GGA-PBEsol predicts that monoclinic lithium tantalum niobium oxide (Li2TaNbO6) (C2, no. 5) (-0.5% (100) biaxial strain) has a mean electron mass of 1.54 electron masses.
GGA-PBE gives rhombohedral lanthanum yttrium oxide (La3YO6) (R-3, no. 148) (-3% biaxial (0001) strain at constant perpendicular cell length) a mean electron mass of 0.62 electron masses.
r²SCAN predicts that monoclinic Mg4GeSiO8 (C2/m, no. 12) has a mean electron mass of 0.36 electron masses.
GGA-PBEsol predicts that tetragonal Sr2MgWO6 (-2% (001) biaxial strain) has a mean electron mass of 1.23 electron masses.
r²SCAN predicts that monoclinic hafnium titanium platinum sulfide (HfTiPt2S8) (C2/m, no. 12) has a mean electron mass of 0.44 electron masses.
GLLB-SC predicts that rhombohedral Mg2PBr (R3m, no. 160) has a mean electron mass of 0.29 electron masses.
optB88-vdW predicts that Zr2SSe3 (P-3m1) (P-3m1 order with 25% unlike pairs) (remark: doubtful: the gap is so narrow that the bands may be inverted) has a mean electron mass of 0.49 electron masses.
PBEsol+U predicts that monoclinic magnesium zinc oxide (Mg5ZnO6) (C2/m, no. 12) (strained +4.5% in shear between [001] and [010]) has a mean electron mass of 0.33 electron masses.
GGA-PBE predicts that monoclinic hafnium titanium oxide (HfTiO4) (C2/m, no. 12) has a mean electron mass of 3.17 electron masses.
r²SCAN gives CdMgSSe (P3m1) (+0.5% uniaxial strain along [1-100]) a mean electron mass of 0.19 electron masses.
SCAN gives tetragonal lanthanum bismuth aluminum oxide (LaBiAl2O6) (I-42m, no. 121) a mean electron mass of 0.30 electron masses.
As measured, GaAs (F-43m) has an electron mass of 0.07 m_e (300 K). PBE+D4 predicts that zinc-blende GaAs has a mean electron mass of 0.02 electron masses.